According to hybrid DFT (HSE06), the (100) facet of ordered Mg₀.₂Cd₀.₄Zn₀.₄S (#44) (7.9 Å film) has a mean distance to the closest neighbouring atom of 2.376 Å, a film thickness measured between the outermost atomic centers of 6.617 Å and a shortest interatomic distance of 2.293 Å.
At the r2SCAN-L level, the (100) facet of Hf₄NiGe (#97) (12.9 Å film) shows a calculated bandgap energy of 0.00 eV.
At the DFT (r2SCAN) level, FeRu₃CoNi₂ (#38) (remark: doubtful) shows a mean bond length at the Ru site for 8-fold coordination of 2.577 Å.
At the hybrid DFT (HSE06) level, the (112̄0) facet of ordered Cd₀.₆Hg₀.₄Se (#160) (4.3 Å film) shows a surface energy of 0.19 J m-2.
At the MS-PBEl level, rhombohedral LaCuO₃ shows an average DOS within approximately ±0.4 eV of the Fermi level of 0.239 states/eV per atom.
At the r2SCAN+rVV10 level, Ag_Ta in beta-Ta₂N (1 in 18) shows an average DOS within approximately ±0.4 eV of the Fermi level of 0.327 states/eV per atom.
According to DFT (r2SCAN), the (112̄0) facet of AlB2-type TaB₂ (7.7 Å film) has an average DOS within approximately ±0.2 eV of the Fermi level of 0.224 states/eV per atom.
According to DFT (r2SCAN), the (110) facet of Mn₂GaGe (#107) (5.7 Å film) has an average DOS within approximately ±0.2 eV of the Fermi level of 0.514 states/eV per atom, a spin polarization near the Fermi level of -6.30 % and a maximum local spin moment of 3.976 μB.
At the hybrid DFT (HSE06) level, the (100) facet of Pd₇SnGe₂ (#139) (6.0 Å film) (remark: doubtful: it includes the strain energy of another functional's geometry) shows a surface energy of 1.20 J m-2.
According to DFT (LDA), Hf substituting for Mo in 2H-MoS2 (P63/mmc) (25% Hf) has a calculated E_gap (HOMO-LUMO) of 0.000 eV.
At the HSE12s+SOC level, the (110) facet of Ta₃MoSi₂ (#42) (8.7 Å film) shows an electron work function of 3.99 eV.
At the hybrid DFT (HSE06) level, LaYSn₂ (#6) shows a calculated bandgap energy of 0.00 eV.
According to hybrid DFT (HSE06), the (100) surface of SnHg3Se4 (I-42m) (6.3 Å film) (remark: doubtful: it includes the strain energy of another functional's geometry) has a surface energy of 0.15 J m-2.
According to MACE-MPA-0 (machine-learned potential), a neutral O vacancy (next to 1 Hf and 2 Sn) in HfSn2GeO8 (P-4m2) (24-atom cell, from the pure elements) has an energy of formation of 3.92 eV.
According to DFT-PBEsol, neutral v_B in YbPt₂B (#180) (36-atom cell, from the pure elements) has an energy of formation of 1.78 eV.
At the r2SCAN+rVV10 level, Sn₃CuO₄ (#38) shows an average DOS within approximately ±0.2 eV of the Fermi level of 0.219 states/eV per atom.
According to DFT (r2SCAN), neutral Xeᵢ in Y₈Te (#189) (27-atom cell, Y-rich) has an energy of formation of 4.34 eV.
At the DFT-PBEsol level, Ca_Mg (12-fold site) in SrMg₆Zn₄ (#187) (1 in 18) shows a substitutional energy of 0.08 eV.
According to DFT (r2SCAN), the (100) surface of CoNi4Al5 (C2/m) (11.7 Å film) has a mean distance to the closest neighbouring atom of 2.400 Å, a film thickness measured between the outermost atomic centers of 10.38 Å and a shortest interatomic distance of 2.311 Å.
According to hybrid DFT (HSE06), Sc_Pd in L12 Pd₃Sn (1 in 24) has a calculated E_gap (HOMO-LUMO) of 0.000 eV.
According to hybrid DFT (HSE06), LaY5Ir2O14 (C2/m) (remark: doubtful: it includes the strain energy of another functional's geometry) has a formation energy per atom of -2.77 eV per atom.
At the DFT (r2SCAN) level, YBiV₂O₈ (#119) shows a G_VRH of 44.86 GPa, an isotropic Young's modulus in the Voigt–Reuss–Hill (VRH) scheme of 120.9 GPa, a BiVO₄–YVO₄ mixing energy (I41/amd endmembers as reference) of 4.875 meV/atom, a Poisson's ratio (Voigt–Reuss–Hill average) of 0.348, a longitudinal acoustic velocity (polycrystalline average) of 6.041 km s⁻¹ and a polycrystalline shear wave velocity of 2.917 km s⁻¹.
According to DFT (r2SCAN), the (101) facet of TaMo₃ (#129) (9.2 Å film) has an electron work function of 3.80 eV.
At the hybrid DFT (HSE06) level, a slab cut parallel to the (112̄0) plane of SrIrNiZn (about 8 Å thick, with Co for the outermost Ir) shows a calculated bandgap energy of 0.00 eV.
According to PBEsol+DMFT, neutral S_Te (next to 3 W) in WVS₃Te (#156) (36-atom cell) has a largest long-lived d-shell local moment in the paramagnetic state of 0.741 μB and a highest instantaneous on-site magnetic moment of the d electrons of 1.952 μB.
At the DFT (r2SCAN) level, the (010) facet of Ru₃CuAl₈ (#71) (8.3 Å film) shows a surface energy of 1.71 J m-2.
At the HISS level, Ti_Ta in TaIr₂ (#62) (1 in 8) shows an average DOS within approximately ±0.4 eV of the Fermi level of 0.327 states/eV per atom.
At the DFT-PBEsol level, the (10-10) surface of La3PdSn3Ge2 (P-62m) (13.2 Å film) (remark: doubtful: the reference from which the result counts may be unsound) shows a surface energy of 0.75 J m-2.
At the DFT (LDA) level, Cd₂Zn₂Hg₂S₅Te (#1) shows an electron effective mass m* of 0.08 m_0.
At the hybrid DFT (HSE06) level, Sr substituting for K in Rb2KAg3Sb2 (R-3m) (1 in 4) (remark: doubtful: it includes the strain energy of another functional's geometry) shows a substitutional energy of 0.80 eV.
At the DFT-PBEsol level, neutral Scᵢ in Sc₆Sb₂As₃Te (#12) (36-atom cell) shows an average DOS within approximately ±0.4 eV of the Fermi level of 0.411 states/eV per atom.
According to r2SCAN+SOC, neutral v_W (site 2 of 2) in Hf₂ZrW₃C₆ (#12) (24-atom cell) has an average DOS within approximately ±0.4 eV of the Fermi level of 0.235 states/eV per atom.